| compound | space group | system | theory | remark | result |
|---|---|---|---|---|---|
| ordered Ga$_{0.25}$Al$_{0.75}$P | P-43m, no. 215 | Ba$_\text{Al}$, an ordered alloy | HSE06 hybrid DFT | a charge may not be stable; a lower state may be missing; a further charge may be stable; not checked against measurements | highest stable charge state 2 e |
| ordered Hf$_{0.5}$Zr$_{0.5}$O$_{2}$ | Pc, no. 7 | nearest-neighbor Sc$_\text{Hf}$–Ta$_\text{Hf}$ pair, an ordered alloy, in its lowest form at each charge | DD-r²SCAN | not checked against measurements | (+/0) CTL above the VBM 0.99 eV; shift per unit pressure of the (+1/0) defect level measured from the valence band edge, E$_{T}$ − E$_{V}$ -2 meV/GPa; ∂(E$_{CBM}$ − ε(+1/0))/∂P 16 meV/GPa |
| near-interface N_O in an a-Al$_{2}$O$_{3}$/a-InGaZn$_{4}$O$_{7}$ stack | - | 6.4 Å into the amorphous InGaZn4O7 from interface 1 | r2SCAN meta-GGA | one site in one model; shallow levels aren't counted; a nearby site is lower; a lower state of another sort isn't counted; includes a wider rearrangement of the stack; a more oxidized form may be more stable | stable charge state at the a-InGaZn$_{4}$O$_{7}$ VBM 5 e |
| the gas-phase protolysis BCl2NH2 + NH3 → BCl(NH2)2 + HCl | - | - | ωB97M-V//ωB97X-D3(BJ) | this method missed its lab check on activation energies | activation enthalpy at 298 K relative to the separated reactants on the singlet surface 33.1 kJ/mol |
| C_Si defect near the SiO$_{2}$/4H-SiC(11-20) interface after nitridation of the SiO$_{2}$ | - | 3.7 Å into the 4H-SiC from interface 1, at a site bonded to 4 C | HSE06 hybrid DFT | one site in one model; shallow levels aren't counted | equilibrium charge state for E$_{F}$ = E$_{VBM}$ of 4H-SiC 1 e; defect charge state with the Fermi level at the conduction band edge of 4H-SiC 0.00 e |
| gas-phase ligand-exchange reaction TaH$_{3}$Cl$_{2}$ + SiH$_{4}$ → TaH$_{4}$Cl + SiH$_{3}$Cl | - | - | ωB97M-V//ωB97X-D3(BJ) | - | quantum tunnelling correction factor at 100 °C from the Eckart model for the highest transition state 1; quantum tunnelling correction factor at 200 °C from the Eckart model for the highest transition state 1; quantum tunnelling correction factor at 300 °C from the Eckart model for the highest transition state 1; quantum tunnelling correction factor at 400 °C from the Eckart model for the highest transition state 1 |
| NbSi$_{2}$ | P6$_{2}$22, no. 180 | vacancy-mediated migration of Co, on Si's site, paired with a vacancy of Si | r2SCAN meta-GGA | this method missed its lab check | activation energy of diffusion at a fixed vacancy concentration 0.57 eV |
| a 5-atom Mn cluster on monolayer MoTe2 | - | lowest form found, unreacted with the surface | DFT (PBEsol) | the same calculation in r2SCAN+rVV10 missed its lab check; rests on an intact structure that is metastable against reacting with the surface; a cluster changed between flat and heaped in this method; its magnetic state differs between methods; the flat form isn't level | cohesive energy per atom of the adsorbed cluster, including its bonding to the surface, vs. free atoms (positive = bound) 2.30 eV |
| (101)-oriented alpha-cristobalite SiO$_{2}$ with 4.9 Q3 Si-OH surface sites per nm² | - | band of the Si-O stretch of OH bonded to Hf and Si (one mode per cell) at the reacting site after the step O-H* + HfI4 → O-HfI3* + HI, 1.6 nm² cell | DFT (PBEsol) | the product may have lower forms | mean bond length ⟨r⟩ of the stretching bonds 1.689 Å |
| extra Ge atom in phosphosilicate glass with one P to eight Si | - | mean over cells' lowest sites | DD-PBE0 on r²SCAN geometries | not checked against measurements; the glass is a bond-switching model | (3+/2+) CTL above the VBM 1.27 eV; (2+/0) CTL above the VBM 5.15 eV |
| Si(100)-(2×1) with the dangling bond of every dimer atom saturated by one F | - | N atom (in C9H17HfN2; bonded to 2 C and Hf; one of 2 alike) of reacted HfCp(NMe2)3 (split into C9H17FHfN2 (with F from the slab, with no bond to the surface) and C2H6N (on Si)), coverage 0.85 per nm² | r²SCAN on r²SCAN+rVV10 geometries | other products may be lower | ground-state partial charge on N from Bader analysis -1.30 e; N Bader charge (core-hole state, incl. hole charge) -1.20 e; gain in QTAIM electron population of the adsorbate due to the core hole (exaggerates the charge transfer) 0.13; initial-state ΔBE(N 1s) range across like atoms (max − min) 0.19 eV |
| hafnon (HfSiO$_{4}$) | - | nearest-neighbor Si$_\text{Hf}$–Si$_\text{Hf}$ pair, in its lowest form at each charge | HSE06 hybrid DFT | not checked against measurements | (0/2-) CTL above the VBM 4.05 eV; shift per unit pressure of the (0/-2) defect level measured from the valence band edge, E$_{T}$ − E$_{V}$ 68 meV/GPa; ∂(E$_{CBM}$ − ε(0/-2))/∂P -44 meV/GPa |
| H$_{2}$O* → OH* + H* on EtCp-precovered Ir(211) (1.6 EtCp/nm²) | - | 1.82 nm² cell | harmonic transition-state theory on optB88-vdW//rev-vdW-DF2 | the same calculation in rev-vdW-DF2 missed its lab check on clean surfaces' barriers | log10(k$_{f}$/s⁻¹) at 200 °C 9.0; log10(k$_{f}$/s⁻¹) at 300 °C 9.6; log10(k$_{f}$/s⁻¹) at 400 °C 10.1; log10(k$_{rev}$/s⁻¹) at 300 °C, per site at unit coverages 3.1 |
| MoO$_{2}$Br$_{2}$* + H* → MoO$_{2}$Br* + HBr* step on the (110) facet of tetragonal-phase MoSi$_{2}$ with Mo/Si termination | - | - | harmonic transition-state theory on RPBE//rev-vdW-DF2 | the saddle is mainly another motion than the bond's breaking | log10(k$_{f}$/s⁻¹) at 200 °C, per site at unit coverages 1.1; log10(k$_{f}$/s⁻¹) at 300 °C, per site at unit coverages 3.4; log10(k$_{f}$/s⁻¹) at 400 °C, per site at unit coverages 5.1; log10(k$_{rev}$/s⁻¹) at 300 °C, per site at unit coverages 12.3 |
| In vacancy near the interface of pseudomorphic In$_{0.5}$Ga$_{0.5}$As on InP(001) | - | 2.2 Å into the In0.5Ga0.5As from interface 1, at a site bonded to 4 As | HSE06 hybrid DFT | one site in one model; a broken-symmetry spin state | total spin magnetic moment (q = -1) 0.00 μ_B; shortest As···As separation across the vacancy, charge state -1 3.70 Å; largest Hirshfeld atomic magnetic moment, on As, in charge state -1 -0.49 μ_B |
| amorphous indium gallium oxide with an atomic In:Ga ratio of 1:5 | - | O atom (bonded to 3 Ga; 2.35 Å from the defect) at an O vacancy holding one H (charge -1; as H on metal; the missing O was bonded to 1 In and 2 Ga; nearest metals Ga at 1.7 Å, In at 1.8 Å, Ga at 2.2 Å, Ga at 3.2 Å and Ga at 3.3 Å) | HSE06 on r²SCAN geometries | such values missed their lab check; a learned potential made the glass; metals trap two of the electrons, and in HSE06 such forms are almost never as stable as charge +1 | ¹⁷O C_Q 6.15 MHz |
| the reaction Si2H6* + Cl* → SiH3SiH2* + HCl* on Si-terminated TaSi2(10-12) precovered with 9.2 Cl per nm² | - | 1.53 nm² cell | optB88-vdW//rev-vdW-DF2 | the same calculation in rev-vdW-DF2 missed its lab check on clean surfaces' barriers; the layer has a lower arrangement that the search missed; the barrier may be too high, as the path starts above the reactants' lowest state; the surface itself rearranges; may include a further rebuilding of the surface; the layer is metastable; the clean surface was searched harder than the layer; it binds differently on the clean surface | transition-state destabilization relative to the clean surface, both energies referenced to the gas (positive = less stable) 2.81 eV |
| alpha-Al2O3 | R-3c | interstitial Pt, net spin 1 μB at charge +3 and 0 μB at charge +2 | HISS | the same atoms are lower as another defect; such barriers missed their lab check, and real ones can be far lower | classical hole-capture energy barrier from the crossing of the configuration-coordinate curves, initial charge +2 0.54 eV; nonradiative hole capture barrier in the Marcus approximation, charge state +2 before capture 0.39 eV |
| B4 ZnO | - | Pd$_\text{Zn}$, charge +1, 3 unpaired electrons, no free-carrier scattering, 1e20 defects/cm³ | PBEsol (partly with r²SCAN force constants) + T-matrix and Boltzmann transport | the same calculation in r2SCAN missed its lab check on dopants that give free carriers; the defect's scattering is probably a little low; leaves out scattering by the defect's spin or reorientation | average phonon-defect scattering rate at 1.5 THz 18 ns⁻¹; average phonon-defect scattering rate at 2 THz 130 ns⁻¹; average phonon-defect scattering rate at 3 THz 40 ns⁻¹; average phonon-defect scattering rate at 4 THz 39 ns⁻¹ |
| zinc-blende AlSb | - | Hf$_\text{Al}$, charge +1 | PBEsol (partly with r²SCAN force constants) + T-matrix | not checked against measurements; the defect's scattering is probably a little low; a charged defect's resonance can depend on the cell's size | lowest frequency of resonant phonon scattering, identified from phase shifts, sharp or broad 1.2 THz |
| bare (110)-oriented Mo | - | band of the bend of CH bonded to two C and two Mo (mixed with the bend of CH bonded to two C and Mo; the 4th highest in wavenumber of 5 such; 2 modes per cell) at the reacting site after the step C5H5* → C5H4* + H* (earlier: Cp is adsorbed alone), 1.1 nm² cell | r²SCAN+rVV10 | such values missed their lab check in r2SCAN+rVV10; the product may have lower forms | min. harmonic freq. in the band 884 cm^-1; harmonic wavenumber of the highest mode in the band 912 cm^-1 |
| Ga$_{2}$O$_{3}$ with an amorphous structure | - | O atom (bonded to 3 Ga; to 4 Ga without the defect; 3.91 Å from the defect) at an O vacancy with one H 2.4 Å away (charge -1; as H on metal; the missing O was bonded to 4 Ga; the metals nearest to the vacant site are Ga at 1.2 Å, Ga at 1.5 Å, Ga at 3.2 Å, Ga at 3.4 Å and Ga at 3.4 Å) | r2SCAN meta-GGA | such values missed their lab check; a learned potential made the glass; metals trap two of the electrons | ¹⁷O C_Q 4.23 MHz; EFG asymmetry parameter η 0.12 |
| Si2CN4 | Aea2 | Ir on C's site | r2SCAN meta-GGA | - | Q$_{Bader}$(Ir), q = +2 1.39 e; Q$_{Bader}$(Ir), q = +1 1.28 e; Q$_{Bader}$(Ir), q = 0 1.23 e; Q$_{Bader}$(Ir), q = -1 0.47 e; Q$_{Bader}$(Ir), q = -2 0.90 e; Q$_{Bader}$(Ir), q = -4 0.84 e |
| CH$_{3}$CH$_{2}$OH* dissociation to CH$_{2}$CH$_{2}$OH* and H* on Rh(111) with 1.9 preadsorbed methylcyclopentadienyl groups per nm² | - | 1.57 nm² cell | optB88-vdW//rev-vdW-DF2 | not checked against measurements | reaction energy at infinite separation of the adsorbed species 0.10 eV |
| cleavage of the Si-N bond in Si(NH$_{2}$)$_{3}$-N(SiH$_{3}$)$_{2}$ (Si3N4 cluster model) by aqueous HF in the presence of H$_{3}$PO$_{4}$ | - | 3 further explicit waters, etchant at 1 mol/L, its parts already together, associative path | ωB97M-V/C-PCM//B3LYP-D4 | this method missed its lab check; probably overstates the barrier, as another protonated group would leave first; rough, as its top isn't a saddle; ωB97M-V's Si-N barriers are far below those from measured etch rates | largest free energy barrier at 25 °C measured from the reactants or any preceding minimum 124.1 kJ/mol; log10(k$_{Eyring}$/s⁻¹) per bond at 25 °C with 1 mol/L pre-associated etchant -9.0 |
| ferroelectric LiTaO3 | R3c | Rh on Li's site | HSE06 hybrid DFT | - | d$_{min}$(Rh–O), q = +2 2.01 Å; rhodium displacement from the lattice site in the +2 charge state 0.31 Å; d$_{min}$(Rh–O), q = +1 2.06 Å; rhodium displacement from the lattice site in the +1 charge state 0.30 Å; d$_{min}$(Rh–O), q = 0 2.25 Å; rhodium displacement from the lattice site in the 0 charge state 0.24 Å |
| O-site F dopant in amorphous InGaZnO (In/Ga/Zn = 1/3/2) | - | at an O site originally bonded to Ga at 1.84 Å, Ga at 1.85 Å, Zn at 1.99 Å | r2SCAN meta-GGA | a learned potential made the glass; not checked against measurements; one site in one model; one of its charges may have a lower form; the ion has left its site, so it's more like an interstitial near a neutral vacancy; it settled at another place or with other bonds | (+/-) CTL below the CBM -0.70 eV |
| thermal AB-cycle ALD of Ti$_{5}$Si$_{3}$ (A = Ti(CH$_{3}$)Cl$_{3}$, B = SiH$_{3}$N(CH$_{3}$)$_{2}$) on Si/Ti-terminated Ti$_{5}$Si$_{3}$(0001) | - | doses: 10 Pa for 2 s then 100 Pa for 10 s, with 5 s purges | a mean-field microkinetic model on RPBE//rev-vdW-DF2 (worse than guessing on published processes) | this model missed its lab check; growth from the precursor alone may be false; the model has no sink for the precursor's carbon, so any that stays limits growth; saturation is unsure, as dense layers rebuild the surface | minimum ALD-window substrate temperature (50–400 °C scanned) 175 °C |
| zinc-blende ZnS | - | Sc$_\text{Zn}$ | HSE06 hybrid DFT | a further charge may be stable; this method missed its lab check | highest stable charge state 1 e; minimum stable charge state 0.00 e |
| adsorbate-free W (110) facet | - | Cl atom (in Cl3Ti; bonded to Ti) of the adsorbed product of the step TiCl4 → TiCl3* + Cl*, coverage 0.88 per nm² | r²SCAN ΔSCF on r²SCAN+rVV10 geometries | not checked against measurements; the product may have lower forms | Cl 2p3/2 binding energy shift relative to Cl bonded to Ti in gas-phase TiCl$_{4}$ (work function of the adsorbate-free surface added) -2.81 eV; Cl 2p3/2 BE shift, initial-state part (adsorbate-free surface WF added, reference: Cl bonded to Ti in gas-phase TiCl$_{4}$) -0.80 eV; electronic relaxation part of the work-function-corrected chlorine 2p3/2 XPS shift vs. Cl attached to Ti in TiCl$_{4}$ vapour (Φ of the adsorbate-free surface added) -2.01 eV |
| CuAu-type In$_{0.5}$Ga$_{0.5}$As | - | Re$_\text{Ga}$, an ordered alloy, in its lowest form at each charge | HSE06 hybrid DFT | not checked against measurements | lowest principal value of the defect elastic dipole, q = +1, Fermi energy at the valence-band maximum (expansion positive) -1.5 eV; intermediate principal value of the elastic dipole tensor (positive = expansive) for charge state +1, Fermi level at the VBM 0.8 eV; highest principal component of the elastic dipole tensor, P$_{max}$ (charge state +1, Fermi level at the valence band maximum, positive for expansion of the host) 0.8 eV |
| periclase (MgO) | - | Ag$_\text{Mg}$, charge 0, spin 1/2, about D4h symmetry, nucleus: O with 5 Mg at 2.09 to 2.13 Å and 1 Ag at 2.14 Å, 2.14 Å from the atom with the most spin, mean of 2 alike | HSE06 hybrid DFT | - | ¹⁷O A-tensor eigenvalue of smallest magnitude -28.9 MHz; intermediate-magnitude principal value of the ¹⁷O hyperfine tensor -28.9 MHz; largest-magnitude principal value of the ¹⁷O hyperfine tensor -108 MHz; core correction A$_{1c}$ to the ¹⁷O Fermi-contact hyperfine coupling 21.6 MHz |